{"compound": "BaLaNiO4", "space_group": "I4mm", "method": "HSE06 hybrid DFT", "atomic volume [Å³ per atom]": 13.6}